Simulation summary

1. clean (0001) surface of hexagonal La2O3, C atom (bonded to O and 2 C) of intact adsorbed acetylacetone (enol), adsorption density 0.83 nm⁻²: PBEsol ΔSCF on r2SCAN+rVV10 geometries (remark: its lab check passed, but had no case like this; at best metastable, as a reacted form is lower; a little less sure, as it converged slowly) BE(C 1s) relative to E_vac of the surface prior to adsorption (single-line experimental calibration) 290.89 eV
2. Ni2Al3 (space group P-3m1), interstitial Ar, most stable site, Ar next to 4 Al and 1 Ni, host Al/Ni displaced off the lattice sites, Ar taken from Ar gas: RPBE on rescaled r2SCAN geometries (remark: not checked against measurements) solution energy without ZPE correction 6.58 eV, E_sol incl. r2SCAN ZPE 6.62 eV
3. 2H-WS2 (P63/mmc) substitutionally doped with chlorine to 5.7×10²⁰ cm⁻³ (1.56% of the sulfur sites), bulk van der Waals crystal, ordered neutral dopants, lattice fixed at undoped-host r2SCAN+rVV10 values, m (Cs) site, without spin-orbit coupling: LAK on r2SCAN+rVV10 geometries (remark: not checked against measurements; another form is close in energy, and other methods may prefer it) Cl share of the CB edge 1.3 %, exchange splitting of the conduction band minimum (minority minus majority spin) -0.003 eV
4. SiCl4* on Si-terminated tetragonal WSi2(112) with N* preadsorbed at 7.2 nm⁻², simulation cell of 1.24 nm² in the surface plane: rev-vdW-DF2 (remark: the surface itself rearranges) net charge of the adsorbed species by Bader analysis -0.01 e, adsorption-induced work function change -0.05 eV, highest harmonic vibrational frequency of the adsorbate 586 cm-1
5. hydroxylated monoclinic HfO2(-111), with 2.3 terminal OH and 2.3 bridging OH per nm², band of the antisymmetric Ru-C stretch of CH bonded to two C and Ru (one mode per cell) at the reacting site after the step O-H* + RuCp2 → O-Ru(C5H5)* + CpH, 1.3 nm² cell: r2SCAN+rVV10 (remark: the product may have lower forms) mean internuclear distance r of the bonds taking part in the stretch 2.144 Å, Cartesian spring constant between the bonded atoms along the internuclear axis 7.5 eV/Å²
6. amorphous Ga2O3, O atom (of a hydroxyl; neighbours Ga at 1.83 Å (which has 4 O), Ga at 1.94 Å (4 O); H at 1.006 Å; 1.01 Å from the defect) at interstitial H (charge +1; as a hydroxyl; nearest metals Ga at 2.3 Å, Ga at 2.4 Å, Ga at 2.4 Å, Ga at 2.5 Å and Ga at 2.9 Å): r2SCAN with half a core hole (remark: such values missed their lab check; a learned potential made the glass) defect-induced shift of the same atom's O K-edge onset 2.20 eV, E_centroid(with defect) − E_centroid(without defect) for the same atom's O K-edge absorption 1.67 eV
7. hydroxyl-covered (0001) face of alpha-Al2O3 bearing 15.3 bridged OH groups per square nanometre, Al atom (in C4H10AlO4; bonded to O and C, and to 3 O of the surface) of the adsorbed product of the step O-AlMe(OiPr)* + O3 → O-AlMe(OCMe2-OOOH)* (earlier: AlMe2(OiPr) monomer binds at O-H and loses Me as CH4), adsorption density 0.73 nm⁻²: PBEsol ΔSCF on r2SCAN+rVV10 geometries (remark: not checked against measurements; the product may have lower forms) ΔE_b(Al 2p3/2) relative to the Al site with bonds to O and 2 C in an isolated Me2Al(OiPr) molecule -1.90 eV
8. zircon (ZrSiO4), H interstitial, ground-state configuration along the migration path: HSE06 (remark: not checked against measurements) relaxation volume in charge state -1 with the Fermi level at the valence band maximum 2.8 Å^3, relaxation volume of the defect with charge -1, electron chemical potential at the CBM -1.6 Å^3
9. bare Ir(111), surface Ir atom (bonded to 9 Ir, and to Cl of the adsorbate; 0.1 Å above the adsorbate-free surface's top heavy atom; one of 2 alike) beside intact adsorbed WCl5, coverage 0.98 per nm²: RPBE ΔSCF on r2SCAN+rVV10 geometries (remark: its lab check passed, but had no case like this) E_B(Ir 4f7/2) (E_F = 0, calibrated to one experimental line) 60.60 eV, XPS chemical shift of Ir 4f7/2 from the substrate component -0.20 eV
10. zinc-blende ZnSe (space group F-43m), Ge on Zn's site, net spin 0 μB at charge +2 and 1 μB at charge +1: HISS generalised configuration coordinate offset ΔQ between the +2 and +1 charge states 3.28 amu^½ Å, ΔR_max between charge states +2 and +1 0.15 Å
11. unsupported 6-cation-layer ZrO2 (-111) slab cleaved from the monoclinic P21/c phase, clean surfaces, 2 Dy substituting for Zr and 1 O vacancy per 44 Å² cell, dopants in the surface cation layer: LDA on r2SCAN+rVV10 geometries (remark: not checked against measurements) solution energy per dysprosium atom from bixbyite Dy2O3, releasing monoclinic ZrO2 -0.345 eV per Dy, vacuum-level offset of the doped film minus that of the undoped film (dopant-side face relative to the opposite face) -0.94 eV
12. pristine Rh(111), Cl atom (in ClGa; bonded to Ga) of reacted GaCl3 (split into ClGa (on Rh) and 2 × Cl (on Rh)), adsorption density 1.01 nm⁻²: r2SCAN on r2SCAN+rVV10 geometries (remark: other products may be lower) Q_Bader of Cl (ground state) -0.54 e
13. amorphous In-Ga-Zn oxide (In:Ga:Zn = 2:1:3), O atom (neighbours Zn at 1.85 Å (which has 4 O), Zn at 1.91 Å (4 O), Zn at 1.94 Å (4 O); 3.01 Å from the defect) at an O vacancy holding one H (charge -1; as H on metal; the missing O was bonded to 2 In, 1 Ga and 1 Zn; nearest metals In at 2.0 Å, In at 2.2 Å, Zn at 2.5 Å, Ga at 3.0 Å and Zn at 3.1 Å): r2SCAN (remark: not checked against measurements; a learned potential made the glass; metals trap two of the electrons, and in HSE06 such forms are almost never as stable as charge +1; without the cell's charged background, about 0.2 eV higher per unit of positive charge; with the core hole its sign may differ) O 1s BE shift (initial state only) vs. mean O BE of the defect-free film -0.59 eV, defect-induced initial-state shift in the O 1s binding energy of the same atom -0.46 eV
14. HfSiO4 (space group I41/amd), Al on Si's site next to F on O's site, charge +1, spin 1/2, about C1 symmetry: PBEsol on HSE06 geometries total spin population on the Al atoms 0.00 electrons, total spin population on the F atoms 0.00 electrons, total spin population on the Hf atoms -0.03 electrons, total spin population on the O atoms 1.04 electrons, total spin population on the Si atoms -0.01 electrons
15. clean C54 TiSi2(001) surface, O atom (in C6O5W; bonded to C; O-C 1.15 Å; one of 2 alike) of reacted W(CO)6 (split into C6O5W (on Si and Ti) and O (on Si and Ti)), adsorption density 0.64 nm⁻²: r2SCAN ΔSCF on r2SCAN+rVV10 geometries (remark: its lab check passed, but had no case like this; the thin slab distorts; the surface is metastable, as it has a lower form; other products may be lower; a charge-transfer final state, so the main line may lie higher) E_B(O 1s) (E_F = 0, calibrated to one experimental line) 532.79 eV
16. underdense amorphous InGaZnO4 of density 5.24 g/cm³, Ga atom (bonded to 4 O; 3.28 Å from the defect) at an O vacancy holding one H (charge -1; as H on metal; the missing O was bonded to 1 In, 1 Ga and 1 Zn; nearest metals Ga at 1.5 Å, Zn at 1.7 Å, In at 2.3 Å, Zn at 3.0 Å and Zn at 3.3 Å): r2SCAN (remark: such values missed their lab check; a learned potential made the glass; it may ionize in a larger cell; metals trap two of the electrons, and in HSE06 such forms are almost never as stable as charge +1; the sign means little, as η is near 1) ⁷¹Ga QCC (C_Q) 10.4 MHz, η (EFG) 0.94
17. a shorted capacitor of polar (Pca21) ZrO2 (001) between Pt(110) electrodes, 8 cation planes thick, fcc Pt strained to fit the film, abrupt single-domain model, polarization counted from cubic fluorite, polarized from bottom to top, with one O moved from the film's outermost layer into the electrode at the bottom interface, one per 80 Å², neutral cell, planes counted from the interface that the polarization points away from: r2SCAN+rVV10 (remark: not checked against measurements; the electrode is strained by up to 5.3%; an electrode reconstructed; the defect may be spread over several sites) out-of-plane polar off-centering of cations relative to anions in cation plane 2 0.32 Å, out-of-plane polar off-centering of cations relative to anions in cation plane 3 0.33 Å, out-of-plane polar off-centering of cations relative to anions in cation plane 4 0.33 Å, out-of-plane polar off-centering of cations relative to anions in cation plane 5 0.34 Å, out-of-plane polar off-centering of cations relative to anions in cation plane 6 0.35 Å, out-of-plane polar off-centering of cations relative to anions in cation plane 7 0.37 Å
18. oxygen interstitial near the heterointerface of an amorphous Al2O3 film on amorphous InGa3Zn2O8, z = 5.4 Å into a-Al2O3 (z = 0 at interface 1), bonding neighbors: q = 0, 1 Al + 1 O, and q = -2, 3 Al: TASK (remark: one site in one model; shallow levels aren't counted) equilibrium trap charge state with E_F at E_v of a-InGa3Zn2O8 0.00 e, stable charge q with the Fermi energy at the amorphous InGa3Zn2O8 conduction-band edge -2 e
19. single fluorine adatom supported on monolayer PtS2 in the 1T phase: PBEsol (remark: not checked against measurements) E_ads (vs. isolated atom, negative = bound) -2.290 eV
20. (0001)-oriented wurtzite AlN between shorted (111)-oriented platinum electrodes, 8 cation planes thick, fcc Pt strained to fit the film, abrupt single-domain model, with 1/3 N removed for each outermost cation at its top interface, polarized toward the top interface: LDA on r2SCAN+rVV10 geometries (remark: not checked against measurements; an electrode reconstructed; an electrode reconstructed in the reference capacitor; includes any change in the interface's reconstruction) energy change from the stoichiometric interface (relative to N2 at 0 K, uncorrected) 3.21 eV per N removed
21. α-cristobalite SiO2(101) with a single-silanol density of 4.9 nm⁻², reaction O-H* + Si2Cl6 + NMe3 → O-Si(SiCl3)Cl2* + NMe3·HCl (first ligand exchange; SiCl3 = trichlorosilyl), periodic cell with a 1.63 nm² cross section: r2SCAN+rVV10 (remark: other bonds change too) vibrational zero-point energy of the separated products relative to the separated reactants -0.02 eV
22. 4H-SiC (space group P63mc), W on C's site, 4H polytype, hexagonal (h) C site, charge +3, 1 unpaired electron, W relaxed off the site, like an interstitial beside a vacancy, no free-carrier scattering, 1e20 defects/cm³: PBEsol (partly with r2SCAN force constants) + T-matrix and Boltzmann transport (remark: the same calculation in r2SCAN missed its lab check on dopants that give free carriers; the defect's scattering is probably a little low; leaves out scattering by the defect's spin or reorientation; from a small supercell, whose images affect the defect strongly) mean phonon-defect scattering rate at 2 THz (force-constant perturbation only) 1.0 ns⁻¹, mean phonon-defect scattering rate at 3 THz (force-constant perturbation only) 9.9 ns⁻¹, mean phonon-defect scattering rate at 4 THz (force-constant perturbation only) 180 ns⁻¹, mean phonon-defect scattering rate at 6 THz (force-constant perturbation only) 100 ns⁻¹, mean phonon-defect scattering rate at 8 THz (force-constant perturbation only) 200 ns⁻¹, mean phonon-defect scattering rate at 12 THz (force-constant perturbation only) 220 ns⁻¹
23. a-Al2O3 on a-In3GaZn2O8, O atom (bonded to 3 Al at 1.82 to 1.87 Å; 2.0 Å from the defect's centre; 1.3 Å into the amorphous Al2O3 from the interface) at an O vacancy (charge +2; 0.6 Å into the amorphous In3GaZn2O8 from the interface) in a stack: r2SCAN ΔSCF on HSE06 geometries (remark: atoms' shifts narrowly missed their lab check; one small model of the interface; includes a wider rearrangement of the stack; atoms move off their sites) O 1s core-level shift relative to the same atom in the defect-free structure 2.41 eV
24. beta-silicon nitride (space group P63/m, hexagonal), H interstitial adjacent to a Mg atom occupying a Si lattice site, charge-state-specific ground-state geometry: r2SCAN (remark: the pair may not be bound; not checked against measurements) P_min (q = -3, E_F at VBM), lowest principal value of the elastic dipole tensor P_ij (P > 0 for expansion) 18.4 eV, intermediate principal double-force moment of the defect (elastic dipole, positive = expansive), charge -3, Fermi level at the top of the valence band 23.1 eV, largest eigenvalue of the defect force-dipole tensor at charge -3, with the Fermi level at the valence band edge (positive when the defect expands the lattice) 28.3 eV